- reaction Ru(chd)(CO)3(g) + AlH(CH3)2(g) → RuAl(s) + 1/2 chd(g) + 1/2 C6H6(g) + 3 CO(g) + 2 CH4(g), chd: 1,3-cyclohexadiene: ωB97M-V with measured sublimation enthalpies and rev-vdW-DF2's formation energy of the solid (remark: this method missed its lab check) 298 K reaction enthalpy -1.61 eV
- diamond cubic elemental silicon in Fd3̄m, #227, (In(Si) + Se(Si)) complex, charge 0, spin 1/2, about C3v symmetry, nucleus: Si with 4 Si at 2.35 to 2.36 Å, 5.82 Å from the atom with the most spin, mean of 3 alike: PBEsol on HSE06 geometries (remark: probably depends on the cell's size) N↑ − N↓ in the atom's Voronoi cell 0.005 electrons
- single-layer Ga₂O₃ with an α-In₂Se₃-type structure, coherent switching, fixed cell, transition state: r2SCAN+rVV10 (remark: not checked against measurements) shortest Ga-O bond distance (Ga coordination number 6) 1.87 angstrom, max. Ga-O distance (Ga CN = 6) 2.70 angstrom
- extra La atom in porous organosilicate dielectric (SiCOH) with 2 CH3 : 3 Si, charge state q = +1, arithmetic mean over cells: r²SCAN (remark: not checked against measurements; the glass is a bond-switching model; a lower path may be missing; a saddle is unconfirmed) activation barrier for moving 10 Å from the ground-state site 3.12 eV
- clean InAs(111)B-2×2, reaction Zn(CH3)2(g) → ZnCH3* + CH3* (dissociative adsorption) at two atoms of one trimer (bare As and bare As), 1.92 nm² cell: rev-vdW-DF2//r2SCAN+rVV10 (remark: not checked against measurements; other bonds change too) ΔE_rxn from the separated reactants to the product -0.10 eV
- the reaction CH3CHCHC* → CH2CHCHC* + H* on Si/Ti-terminated C54-TiSi2(131) (axes a < b < c): RPBE//rev-vdW-DF2 (remark: not checked against measurements) ΔE of reaction with adsorbates at infinite separation 0.20 eV
- the transition state in the aqueous oxidation of the Si-H bond of SiH-H on an edge of a ten-atom cage cut from silicon and capped with H, as on a (100) face (a cluster model of silicon) by H2O2 with HCl, 3 further explicit waters, etchant at 1 mol/L, its parts already together, one-step oxidation; at this point: Si-O forms, H-O forms, Si-H breaks, O-O breaks and H transfer: ωB97M-V/SMD//B3LYP-D4 (remark: probably too high, as this functional overestimates saddles with a long O-O bond) Si(central)–H(leaving) Wiberg index 0.67, q_IAO(central Si) 0.29 e, IAO charge q(H) of the leaving atom -0.02 e, WBI(Si–O, forming) 0.11
- bond cleavage in CH₃CH₂I* yielding C₂H₅* and I* on the (111) facet of Rh after preadsorption of 1.9 C5H4Et per nm², supercell area of 1.57 nm²: optB88-vdW//rev-vdW-DF2 (remark: the same calculation in rev-vdW-DF2 missed its lab check on clean surfaces' barriers; any barrier to entering the layer is left out) saddle-point energy with respect to the gaseous reactant -0.81 eV
- bare α-Al2O3(0001), reaction AlCl3* + N2H4(g) → AlCl3(N2H4)* at a top Al atom (originally bonded to 3 O), 1.37 nm² cell: ωB97M-V//r2SCAN+rVV10 (remark: not checked against measurements; a state may be metastable) reaction energy of ligand uptake 1.01 eV
- wurtzite indium(III) nitride, Ti(In), q = +1, defect density 1×10²⁰ cm⁻³, without phonon-carrier scattering, orientational average: r2SCAN + T-matrix and Boltzmann transport (remark: this method missed its lab check on dopants that give free carriers; the defect's scattering is probably a little low) lattice contribution to the thermal conductivity at 200 K 102 W/mK, lattice contribution to the thermal conductivity at 400 K 51.2 W/mK, lattice contribution to the thermal conductivity at 600 K 34.5 W/mK
- Pt4 cluster adsorbed on clean TiC(100), putative global minimum, unreacted with the surface: RPBE (remark: the same calculation in r2SCAN+rVV10 missed its lab check) average adatom–adatom binding energy per atom of the cluster, isolated-adatom reference (positive = attractive) 0.41 eV, energy required to detach a single atom from the cluster onto the bare surface as an isolated adatom 0.54 eV, E_f/atom, referenced to the bulk metal 0.48 eV, energy released per atom on forming the adsorbed cluster from free gas-phase atoms (positive if exothermic) 4.35 eV, ΔE of fission into supported clusters of size 2 and 2 0.79 eV
- gas-phase oxidative addition IrCp + NH3 → IrH(NH2)Cp: ωB97M-V//ωB97X-D3(BJ) (remark: this method missed its lab check on transition metals' reaction enthalpies; strong spin-orbit coupling is left out) enthalpy of reaction at 298 K -289.9 kJ/mol, Gibbs free energy change for the reaction at 100 °C and 1 bar -223.3 kJ/mol, Gibbs free energy change for the reaction at 200 °C and 1 bar -205.5 kJ/mol, Gibbs free energy change for the reaction at 300 °C and 1 bar -187.9 kJ/mol, Gibbs free energy change for the reaction at 400 °C and 1 bar -170.5 kJ/mol
- amorphous In-Ga oxide (In:Ga = 1:5), O atom (bonded to 3 Ga; 2.82 Å from the defect) at an O vacancy (charge 0; the missing O was bonded to 3 Ga; nearest metals Ga at 1.4 Å, Ga at 1.7 Å, Ga at 2.8 Å, Ga at 3.1 Å and Ga at 3.3 Å): r²SCAN (remark: such values missed their lab check; a learned potential made the glass; includes a lasting rearrangement of the glass) C_Q(¹⁷O) 4.85 MHz, η (EFG) 0.23
- amorphous 2:3:1 indium-gallium-zinc oxide, O atom (bonded to 1 In and 2 Ga at 1.84 to 2.07 Å), melt-quench model no. 7, without defects: r2SCAN with semicore states (remark: such values missed their lab check; a learned potential made the glass) C_Q(¹⁷O) 5.73 MHz
- regular O atom near the interface of Al2O3 on cation-terminated In0.5Ga0.5As(001), 1.5 Å into the amorphous Al2O3 from interface 2, the lower cation-terminated (001) face of In0.5Ga0.5As against Al2O3, total charge +1, reaction: H in a bond of the channel → H on the interface's O: r2SCAN + transition-state theory with a kT/h prefactor (remark: one path at one site in one model; the bonds that change differ from those named; not checked against measurements) log10(k_forward [s⁻¹]), ZPE included, at 125 °C 2.3, log10(k_forward [s⁻¹]), ZPE included, at 400 °C 6.9
- the gas-phase protolysis Mo(NH2)2Cl2 + NH3 → Mo(NH2)3Cl + HCl: CCSD(T)//ωB97X-D3(BJ) (remark: the same calculation in ωB97M-V missed its lab check on transition metals' reaction enthalpies) enthalpy of reaction at 298 K 71.4 kJ/mol
- S on Si's site with added H near the interface of pseudomorphic Si0.75Ge0.25 on Si(001), 3.4 angstroms inside the silicon from interface 1: r²SCAN (remark: one site in one model; not checked against measurements) energy of reaction for passivation, with the atomic chemical potential fixed by H₂ molecules and EF at the centre of the Si₀.₇₅Ge₀.₂₅ band gap (negative if energy is released) -0.18 eV
- hafnium zirconate (HfZrO₄) in Pc, #7, (La(Hf) + Hᵢ) complex, polar orthorhombic phase, Hf and Zr in alternate (001) planes, charge -1, spin 1/2, about C1 symmetry, nucleus: Zr with 7 O at 2.07 to 2.30 Å, with the most spin: r2SCAN on HSE06 geometries (remark: hardly checked against measurements for such a metal; this charge is never the stable one; the orbital term is left out, and may be large; the isotropic part lacks core polarization; in a test radical the isotropic part was over 25% off the all-electron value) ⁹¹Zr dipolar hyperfine term T (A∥ = a_iso + 2T) -14.6 MHz
- clean (110) surface of molybdenum, band of the Mo-N stretch of N bonded to two C and two Mo (mixed with the skeletal bend at N bonded to two C and two Mo; one mode per cell) at the reacting site after the step NMe2* → MeN=CH2* + H* (earlier: NMe2 is adsorbed alone), 1.1 nm² surface cell: r2SCAN+rVV10 (remark: not checked against measurements; the product may have lower forms) absolute IR intensity A per cell (E-field perpendicular to the surface) 0.1 km/mol
- interstitial O atom at the Σ9 (221)[11̄0] symmetric tilt boundary of CsCl-structured NiAl, 1 solute atom per 0.74 nm²: r²SCAN (remark: not checked against measurements; the cut leaves faces that lie above the crystal's plain ones) solute-induced change in the work of separation per solute atom in the Rice-Wang model, lowest-energy site on either fracture surface (negative = embrittling) -1.19 eV, change in work of separation per unit area (solute at its most stable site on either fracture surface) -0.26 J/m2
- molybdenum hemicarbide (Mo₂C) in Pbcn, #60, Bᵢ, B at the most stable site, with 6 Mo and 2 C neighbors, relative to α-rhombohedral boron: RPBE on rescaled r2SCAN geometries (remark: not checked against measurements) solution energy E_sol excluding zero-point energy 0.68 eV
- amorphous 2:1:1 indium-gallium-zinc oxide, O atom (bonded to 2 In and 1 Ga; 3.85 Å from the defect) at an O vacancy holding one H (charge -1; as H on metal; the missing O was bonded to 1 In, 1 Ga and 1 Zn; nearest metals Zn at 1.5 Å, Ga at 1.8 Å, In at 2.0 Å, Ga at 2.7 Å and Zn at 3.5 Å): HSE06 on r2SCAN geometries (remark: such values missed their lab check; a learned potential made the glass; the structure isn't a minimum in HSE06; it may ionize in a larger cell; metals trap two of the electrons, and in HSE06 such forms are almost never as stable as charge +1) C_Q(¹⁷O) -5.27 MHz
- reconstructed a-SiO₂ surface with OH, recoil ejection of Si from the surface, kick along the outward normal to the Si atom and not to its ligands, which has 4 Si-O bonds to the surface or its ligands and lies 2.57 Å below the highest atom, 1.45 nm² cell at 0 K: r2SCAN molecular dynamics (remark: not checked against measurements; it passes close to another atom; a learned potential made the glass) threshold recoil energy for ejection of Si as Si(OH) 29.3 eV
- A-type lanthanum(III) oxide, (Si(La) + Va(O)) complex, charge 0, spin 1/2, on the O site with 4 La at a mean 2.39 Å, about Cs symmetry, nucleus: La with 6 O at 2.33 to 2.83 Å, 3.87 Å from the atom with the most spin: HSE (remark: hardly checked against measurements for such a metal; this charge is never the stable one; the orbital term is left out, and may be large; the isotropic part lacks core polarization) ¹³⁹La isotropic hyperfine coupling constant 198 MHz, axial component T of the ¹³⁹La A-tensor (A∥ = a_iso + 2T) 6.41 MHz
- bare Ir(111), band of the scissor of CH2 bonded to C and Zn (one mode per cell) at the reacting site before the step ZnEt* → Zn* + Et* (earlier: ZnEt2 dissociates at its bond to Et), 1.0 nm² cell: rev-vdW-DF2 (remark: not checked against measurements) absolute IR intensity A per cell (E-field perpendicular to the surface) 0.8 km/mol
- Mn substituting for Si at the coincidence interface of B20 CoSi(001) with Ti-terminated TiN(111), one solute atom per 1.15 nm², matched at 6:15 surface cells, rotated by 0°, TiN strained by 1.5% and -2.4%: RPBE (remark: not checked against measurements; an idealized interface, with no sites tried inside the TiN; the interface was relaxed in a higher electronic state) segregation energy at the most stable site, relative to a substitutional site in bulk CoSi (negative = favorable segregation) -0.54 eV
- H loss from SiH₃Cl* to give SiH₂Cl* and H* on the Si-terminated (112) facet of tetragonal-phase MoSi₂ already carrying 5.6 I adatoms per nm², supercell area of 1.24 nm²: harmonic transition-state theory on r2SCAN+rVV10//rev-vdW-DF2 (remark: the same calculation in rev-vdW-DF2 missed its lab check on clean surfaces' barriers; the surface itself rearranges; the layer rearranges into a higher form than its reference, and a lower one may exist; the search may have missed a lower arrangement of the layer) log10 of the rate constant of the forward reaction in s⁻¹ at 200 °C -0.4, log10 of the rate constant of the forward reaction in s⁻¹ at 300 °C 1.7, log10 of the rate constant of the forward reaction in s⁻¹ at 400 °C 3.1, log10 of the reactive sticking coefficient at 300 °C, neglecting site blocking by the layer -11.5
- the gas-phase dissociative electron attachment e⁻ + SbCl2(NHtBu) → SbCl2⁻ + NHtBu: ωB97M-V//ωB97X-D3(BJ) (remark: not checked against measurements; a ground state's spin is unsure) thermochemical threshold Eth(0 K) 0.81 eV
- 4-layer stack of MoSi2N4 in AbBcBbA CaAbAaC AbBcBbA BcCaCcB stacking, stacking sequence read from the bottom up, capital letters denote anions: rev-vdW-DF2 with spin-orbit coupling (remark: not checked against measurements) theoretical Eg 1.4 eV
- Re diffusion along the coincidence interface of Rh(111) with Ti-terminated TiN(111), matched at 16:13 surface cells, rotated by 13.9°, TiN strained by -0.4% and -0.4%: RPBE (remark: the same calculation in r2SCAN missed its lab check; an idealized interface; metastable, as the host can rebuild around the defect; not relaxed in its magnetic state) Q ∥ [1̄01] (incl. any defect formation) 3.84 eV, Q ∥ [12̄1] (incl. any defect formation) 3.84 eV, activation energy difference relative to bulk diffusion, along the easiest direction -0.36 eV, activation energy in the easiest direction minus the bulk value, plus the segregation energy -0.16 eV
- O vacancy near the polar 4H-SiC/SiO₂ interfaces (model 4), 3.3 Å into the amorphous SiO2 from interface 1, the Si face, (0001), of 4H-SiC against SiO2, total charge 0, reaction: Si-Si + a free H atom → Si• + H-Si, or a bridge of H: LC-ωPBE (remark: one path at one site in one model; may include a change elsewhere in the stack; the start is hardly a minimum; not checked against measurements) activation barrier in the forward direction 0.03 eV, ΔE = E_final − E_initial -2.44 eV
- CH₃NCH* → CH₃N* + CH* on D0₂₃ ZrAl₃(110) (Al-terminated): RPBE//rev-vdW-DF2 activation energy from the adsorbed reactant 1.26 eV